ZrLu₂N₂S₂ in P6̄m2; GGA-PBE; a: 3.564 angstrom; lattice constant c: 11.57 angstrom; ρ: 6.959 g cm⁻³; mean NN distance: 2.427 angstrom
germanium carbide in Imm2; rev-vdW-DF2; a: 2.715 angstrom; unit-cell edge length b: 3.170 angstrom; lattice constant c: 19.80 angstrom; ρ: 4.948 g cm⁻³; mean NN distance: 1.852 angstrom
rock-salt barium telluride in Fm3̄m, -3% [111] uniaxial strain; GGA-PBEsol; a: 6.949 angstrom; ρ: 5.249 g cm⁻³; mean NN distance: 3.475 angstrom; shortest bond length from Te to its first coordination sphere: 3.475 angstrom; longest center-to-vertex distance in the Te coordination polyhedron: 3.475 angstrom; mean transverse normal strain: 1.056 %; vs observed: unstrained BaTe (Fm-3m): density 5.13 g/cm³ (298 K); unstrained BaTe (cF8, Fm-3m): a = 7 Å
WSeTe, sheet; GGA-PBEsol; a: 3.378 angstrom; mean NN distance: 2.591 angstrom; vertical height h between the lowest and highest atoms: 3.489 angstrom; shortest bond length from Te to its first coordination sphere: 2.699 angstrom; longest center-to-vertex distance in the Te coordination polyhedron: 2.699 angstrom
L12 GaPt₃; GGA-PBEsol; a: 3.889 angstrom; ρ: 18.49 g cm⁻³; mean NN distance: 2.750 angstrom; shortest bond length from Ga to its first coordination sphere: 2.750 angstrom; longest center-to-vertex distance in the Ga coordination polyhedron: 2.750 angstrom; vs observed: a = 3.893 Å (L1_2)
SnTi₂Ba₃O₉ in Cmmm, P = 10 GPa; r²SCAN; a: 5.617 angstrom; unit-cell edge length b: 16.85 angstrom; lattice constant c: 3.983 angstrom; ρ: 6.787 g cm⁻³; mean NN distance: 2.122 angstrom; shortest bond length from Ba to its first coordination sphere: 2.737 angstrom
silver sulfide in Cmcm, biaxially strained by +1.2% in the (100) plane; GGA-PBEsol; a: 4.611 angstrom; unit-cell edge length b: 7.021 angstrom; lattice constant c: 7.284 angstrom; ρ: 6.980 g cm⁻³; mean NN distance: 2.414 angstrom; shortest bond length from Ag to its first coordination sphere: 2.387 angstrom; vs observed: unstrained Ag2S (P21/c): density 7317 kg/m³, or 7.317 g/cm³ (298 K)
Hf2Ti3B2C3 in Cm, -0.5% biaxial strain in the (010) plane; GGA-PBE; a: 10.07 angstrom; unit-cell edge length b: 4.572 angstrom; lattice constant c: 7.145 angstrom; ρ: 7.935 g cm⁻³; mean NN distance: 2.198 angstrom; shortest bond length from C to its first coordination sphere: 2.124 angstrom
ReHfBa₂O₆ in P4/mmm; GGA-PBE; a: 4.109 angstrom; lattice constant c: 8.349 angstrom; ρ: 8.664 g cm⁻³; mean NN distance: 2.224 angstrom; shortest bond length from O to its first coordination sphere: 2.053 angstrom; longest center-to-vertex distance in the O coordination polyhedron: 2.122 angstrom
InGa2N3 in P63mc; r²SCAN; a: 3.297 angstrom; lattice constant c: 16.23 angstrom; ρ: 6.439 g cm⁻³; mean NN distance: 1.971 angstrom
ordered Si₀.₅Ge₀.₃Sn₀.₂ in R3m, +2.4% [0001] uniaxial strain; r²SCAN; a: 4.042 angstrom; lattice constant c: 50.96 angstrom; ρ: 4.117 g cm⁻³; mean NN distance: 2.460 angstrom; shortest bond length from Si to its first coordination sphere: 2.389 angstrom; longest center-to-vertex distance in the Si coordination polyhedron: 2.628 angstrom
K6CoO4 in P63mc; PBE+U; a: 8.592 angstrom; lattice constant c: 6.649 angstrom
NbVO₄ in Pmma; GGA-PBE; a: 6.152 angstrom; unit-cell edge length b: 3.972 angstrom; lattice constant c: 8.798 angstrom; ρ: 3.211 g cm⁻³; mean NN distance: 1.886 angstrom; shortest bond length from V to its first coordination sphere: 1.785 angstrom
SbSeS in C2/m, P = 1.5 GPa; PBE+D3(BJ); a: 15.73 angstrom; unit-cell edge length b: 3.945 angstrom; lattice constant c: 11.11 angstrom; ρ: 5.574 g cm⁻³; mean NN distance: 2.465 angstrom; shortest bond length from Se to its first coordination sphere: 2.386 angstrom
MnAgO₂ in Cmcm, biaxially strained by +2% in the (001) plane; GGA-PBEsol; a: 2.946 angstrom; unit-cell edge length b: 5.576 angstrom; lattice constant c: 12.23 angstrom; ρ: 6.444 g cm⁻³; mean NN distance: 1.975 angstrom; shortest bond length from Ag to its first coordination sphere: 2.068 angstrom
PdPtCo₂Si₂ in P4̄m2; GGA-PBE; a: 3.903 angstrom; lattice constant c: 5.459 angstrom; ρ: 9.493 g cm⁻³; mean NN distance: 2.352 angstrom; shortest bond length from Pd to its first coordination sphere: 2.489 angstrom; longest center-to-vertex distance in the Pd coordination polyhedron: 2.760 angstrom
SnCdS₂ in P4mm, P = 1 GPa; rev-vdW-DF2; a: 5.000 angstrom; lattice constant c: 3.744 angstrom; ρ: 5.239 g cm⁻³; mean NN distance: 2.642 angstrom; shortest bond length from Sn to its first coordination sphere: 2.807 angstrom; longest center-to-vertex distance in the Sn coordination polyhedron: 2.807 angstrom
TaZr₂HfSe₈ in R3m, P = 4 GPa; GGA-PBEsol; a: 4.853 angstrom; lattice constant c: 34.72 angstrom; ρ: 8.258 g cm⁻³; mean NN distance: 2.625 angstrom; average nearest-neighbor distance at the 8-coordinate Ta site: 2.744 angstrom
antimony trisulfide in R3̄m, biaxially strained by +1% in the (0001) plane; PBE+D3(BJ); a: 3.917 angstrom; lattice constant c: 26.89 angstrom; ρ: 4.734 g cm⁻³; mean NN distance: 2.714 angstrom; shortest bond length from Sb to its first coordination sphere: 2.673 angstrom; longest center-to-vertex distance in the Sb coordination polyhedron: 2.877 angstrom; vs observed: unstrained Sb2S3 (stibnite, Pnma): density 4.57 g/cm³ (298 K)
SnAg₂Zn in Fm3̄m; GGA-PBEsol; a: 6.634 angstrom; ρ: 9.096 g cm⁻³; mean NN distance: 2.873 angstrom
NiPt₂CoSi₄ in Pm, biaxially strained by +1.5% in the (001) plane; GGA-PBE; a: 5.401 angstrom; unit-cell edge length b: 3.531 angstrom; lattice constant c: 5.822 angstrom; ρ: 9.276 g cm⁻³; mean NN distance: 2.343 angstrom; shortest bond length from Pt to its first coordination sphere: 2.443 angstrom
TiSeTe in P6̄m2, biaxially strained by +3% in the (0001) plane; rev-vdW-DF2; a: 3.690 angstrom; lattice constant c: 12.87 angstrom; ρ: 5.569 g cm⁻³; mean NN distance: 2.709 angstrom; shortest bond length from Ti to its first coordination sphere: 2.638 angstrom; longest center-to-vertex distance in the Ti coordination polyhedron: 2.780 angstrom; vs observed: unstrained TiSeTe (CdI2 type, P-3m1): density 5.79 g/cm³ (X-ray diffraction)
FeTaS4 in P-6m2, -1.5% biaxial strain in the (0001) plane; PBE+D3(BJ); a: 3.184 angstrom; lattice constant c: 11.54 angstrom; ρ: 5.986 g cm⁻³; mean NN distance: 2.357 angstrom; shortest bond length from Ta to its first coordination sphere: 2.442 angstrom; longest center-to-vertex distance in the Ta coordination polyhedron: 2.442 angstrom
BaSrMo2O6 in P4/mmm, +2% biaxial strain in the (110) plane; GGA-PBEsol; a: 3.998 angstrom; lattice constant c: 8.131 angstrom; ρ: 6.558 g cm⁻³; mean NN distance: 2.161 angstrom; shortest bond length from O to its first coordination sphere: 1.998 angstrom; longest center-to-vertex distance in the O coordination polyhedron: 2.067 angstrom
NaCoTiO4 in Pnma; PBE+U; a: 8.928 angstrom; unit-cell edge length b: 2.912 angstrom; lattice constant c: 11.34 angstrom
ZrTiSe2Te2, sheet; GGA-PBEsol; a: 3.677 angstrom; unit-cell edge length b: 6.425 angstrom; mean NN distance: 2.638 angstrom; vertical height h between the lowest and highest atoms: 3.395 angstrom
ordered K₀.₅Li₀.₅TaO₃ in R3; GGA-PBEsol; a: 5.542 angstrom; lattice constant c: 13.89 angstrom; ρ: 6.793 g cm⁻³; mean NN distance: 2.018 angstrom
K6MnO4 in P63mc; PBE+U; a: 8.688 angstrom; lattice constant c: 6.693 angstrom
trigonal Te in P3121; GGA-PBEsol; a: 4.313 angstrom; lattice constant c: 5.964 angstrom; ρ: 6.615 g cm⁻³; mean NN distance: 2.912 angstrom; vs observed: a = 4.45, c = 5.92 Å (hexagonal), density 6.24 g/cm³ (hexagonal (trigonal symmetry), 298 K)
moschelite (mercurous iodide), P = 1 GPa; r²SCAN+D3(BJ); a: 4.811 angstrom; lattice constant c: 11.75 angstrom; ρ: 8.001 g cm⁻³; mean NN distance: 2.700 angstrom; shortest bond length from Hg to its first coordination sphere: 2.622 angstrom; longest center-to-vertex distance in the Hg coordination polyhedron: 2.779 angstrom; vs observed: HgI (I4/mmm) at ambient pressure: density 7.64 g/cm³; HgI (moschelite, I4/mmm) at ambient pressure: a = 4.92, c = 11.6 Å
Hg₂GeSe₄ in I4̄; r²SCAN; a: 5.763 angstrom; lattice constant c: 11.48 angstrom; ρ: 6.875 g cm⁻³; mean NN distance: 2.471 angstrom; shortest bond length from Ge to its first coordination sphere: 2.381 angstrom; longest center-to-vertex distance in the Ge coordination polyhedron: 2.381 angstrom; vs observed: a = 5.679 Å (tetragonal, low-temperature modification), density 7.241 g/cm³ (low-temperature tetragonal, 150 K, calculated from lattice parameters, X-ray)
W₂TaZrN₄ in P2/m, P = 2.5 GPa; r²SCAN; a: 5.414 angstrom; unit-cell edge length b: 3.184 angstrom; lattice constant c: 5.279 angstrom; ρ: 13.56 g cm⁻³; mean NN distance: 2.180 angstrom; average nearest-neighbor distance at the 6-coordinate Zr site: 2.239 angstrom